A neutral strontium interstitial in Al<sub>2</sub>PtSrSi (space group I4mm, No. 107) (25-atom host supercell) was studied in vdW-DF, where its density of states within about 0.4 eV of the Fermi level equals 0.332 states/eV per atom. BiTeS (space group C2/m, No. 12) was studied in DFT-LDA, where its calculated band gap equals 0.0 eV. the Ag<sub>2</sub>SrTe<sub>2</sub>(11-20) surface (space group P-3m1, No. 164) (d<sub>slab</sub> = 6.9 Å) was studied in vdW-DF-C09 (remark: doubtful: it includes the strain energy of another functional's geometry), where its surface energy equals 0.6 J/m2. Cu<sub>4</sub>NiPt<sub>5</sub> (space group P4/mmm, No. 123) was studied in MACE-MPA-0 (machine-learned potential), where its shear modulus (Hill average) equals 67.11 GPa, its Young's modulus (Hill average) equals 179.0 GPa, its elastic constant C11 equals 304.2 GPa, its elastic constant C12 equals 92.02 GPa, its elastic constant C13 equals 155.5 GPa and its elastic constant C33 equals 205.5 GPa. Within PET-OMat-S (machine-learned potential), a palladium substitutional on silver in AgAu<sub>2</sub>Mn (space group I-4m2, No. 119) (1 in every 9 substituted) is found to have a substitution energy of -0.6 eV. the Cr<sub>2</sub>ReO<sub>6</sub>(100) surface (space group P4<sub>2</sub>/mnm, No. 136) (d<sub>slab</sub> = 9.0 Å) was studied in vdW-DF-C09 (remark: doubtful: it includes the strain energy of another functional's geometry), where its surface energy equals 1.9 J/m2. the FeKAs(100) surface (space group P4/nmm, No. 129) (d<sub>slab</sub> = 7.7 Å) was studied in PBEsol+DMFT, where its largest lasting moment of a d shell in the paramagnet equals 1.836 μB and its largest instantaneous moment of a d shell equals 2.303 μB. Ti3Al7 (space group P-1) was studied in HSE06 hybrid DFT, where its density of states within about 0.4 eV of the Fermi level equals 0.345 states/eV per atom. Within DFT (PBEsol), Na3SbCo2O6 (space group C2/m) is found to have a lowest optical phonon at the zone centre (negative if imaginary) of 149.0 cm⁻¹. Within HSE06 hybrid DFT, AlGa<sub>3</sub>P<sub>2</sub>Sb<sub>2</sub> (space group Pm, No. 6) is found to have a lattice constant a of 6.703 Å, a lattice constant b of 4.083 Å, a lattice constant c of 7.099 Å, a density of 4.629 g/cm³, a mean distance to the nearest neighbour of 2.436 Å and a mean distance from Sb to its 4 nearest neighbours of 2.612 Å. Ga<sub>4</sub>Al<sub>2</sub>PBi<sub>5</sub> (space group R3, No. 146) was studied in DFT (PBEsol), where its formation energy equals 0.0 eV/atom. Within r2SCAN meta-GGA, the (100) surface of BaRhIrSn2 (space group I-4m2) (6.7 Å film) is found to have a mean distance to the nearest neighbour of 2.734 Å, a distance between the film's outermost nuclei of 4.942 Å and a shortest distance between two atoms of 2.523 Å.